Calculated properties

According to DFT-PBEsol, a (100)-oriented film of BaZn₂Sn₂ (t ≈ 7 Å, outermost Ba atoms replaced with Rb) has a work function of 3.8 eV.
At the r²SCAN+D3(BJ) level, a 2D form of TaRhTe₄ [Pmn2₁, orthorhombic] (2-layer) shows a work function of 4.6 eV.
According to DFT-r2SCAN, ordered PdGe₀.₅Si₀.₅(100) surface [P2₁, monoclinic] (thickness t = 9.9 Å) has a work function of 4.6 eV.
According to DFT-PBE, TaWMo(110) surface [Fmm2, orthorhombic] (thickness t = 6.6 Å) has a work function of 4.0 eV.
At the DFT-PBE level, TiTaCN(112̄0) surface [R3m, rhombohedral] (thickness t = 9.2 Å) shows a work function of 3.3 eV.
At the AM05 level, Mn₃Zn₂Al(110) surface [P4/mmm, tetragonal] (thickness t = 5.8 Å) shows a work function of 3.9 eV.
According to vdW-DF-cx, Pd₅PtGe₃(010) surface [Amm2, orthorhombic] (thickness t = 11.5 Å) has a work function of 4.6 eV.
According to DFT-r2SCAN, the (11-20) surface of TaNbP2 [P-6m2] (10.0 Å film) has a work function of 4.0 eV.
According to DFT (LDA), a 2D form of palladous bromide (PdBr₂) [R3̄m, rhombohedral] (3-layer) has a work function of 5.7 eV.
At the DFT-PBE level, a (101̄0)-oriented surface of titanium monoaluminide (TiAl) [P3̄m1, trigonal] (thickness t = 7.7 Å) shows a work function of 4.0 eV.
According to DFT-PBEsol, Mo_Se⁰ in a sheet of MoSeTe (36-atom supercell) (remark: doubtful) has a work function of 4.4 eV.
At the DFT-PBE level, the (10-10) surface of TiMoN2 [P-3m1] (7.3 Å film) shows a work function of 3.9 eV.
At the r²SCAN+rVV10 level, the (110) surface of rock-salt TaC [Fm-3m] (9.4 Å film) shows a work function of 4.0 eV. When TaC (Fm-3m) is measured, the work function is 3.8 eV.
According to PBE+rVV10L, TiMo(100) surface [Cmmm, orthorhombic] (thickness t = 7.9 Å) has a work function of 3.8 eV.
According to DFT-r2SCAN, the (010) surface of ZrTiGe2 [Amm2] (7.7 Å film) has a work function of 3.7 eV.
According to DFT-PBE, TiIrO₄(010) surface [Cmmm, orthorhombic] (thickness t = 9.8 Å) has a work function of 5.8 eV.
At the revPBE+D3(BJ) level, the (110) surface of ZnSnSb2 [I-42d] (6.7 Å film) shows a work function of 4.5 eV.
According to DFT-r2SCAN, PdNiSi₂(100) surface [Pmn2₁, orthorhombic] (thickness t = 10.2 Å) has a work function of 4.7 eV.
According to DFT (LDA), RuCoSi₂(001) surface [P2₁, monoclinic] (thickness t = 4.6 Å) has a work function of 4.7 eV.
According to revTPSS, a (001)-oriented surface of strontium disilicide (SrSi₂) [P4₃32, cubic] (thickness t = 4.9 Å) has a work function of 3.3 eV.
According to WC, Ru₂PtNi(110) surface [P4mm, tetragonal] (thickness t = 7.6 Å) has a work function of 5.2 eV.
At the DFT-r2SCAN level, a (100)-oriented film of TiMoSi₂ (thickness: approx. 8 Å, indexing: ordered cell, substitution: Ta for outermost Ti) shows a work function of 4.5 eV.
According to DFT (LDA), a (001) film of Hf2Au (about 12 Å thick) has a work function of 4.3 eV.
According to vdW-DF-cx, a (0001)-oriented film of titanium (Ti) (t ≈ 12 Å, outermost Ti atoms replaced with Cu) has a work function of 3.8 eV.
At the DFT-HSE06 level, a (001)-oriented film of yttrium monoantimonide (YSb) (≈9-Å-thick layer) (remark: doubtful: this k-mesh is coarse for a metal) shows a work function of 3.9 eV.
At the DFT-PBEsol level, a (100)-oriented film of NaGa₄ (t ≈ 8 Å, outermost Ga atoms replaced with In) shows a work function of 3.9 eV.
At the DFT-PBEsol level, HfZr₂N₃(010) surface [C2/m, monoclinic] (thickness t = 14.4 Å) shows a work function of 3.2 eV.
At the DFT-PBE level, the (10-10) surface of SiC [P63/mmc] (5.0 Å film) shows a work function of 5.8 eV. Experiment gives SiC (hexagonal, P63mc) a work function of 4.4 eV (300 K).
According to DFT-PBE, low-temperature LaIr₂Si₂(100) surface (thickness t = 8.3 Å) has a work function of 4.0 eV.
At the DFT (LDA) level, a (100)-oriented film of nickel monogermanide (NiGe) (t ≈ 8 Å, outermost Ge atoms replaced with Al) shows a work function of 4.4 eV.
At the DFT-PBE level, IrCoGeSi(100) surface [P2₁, monoclinic] (thickness t = 18.8 Å) shows a work function of 4.6 eV.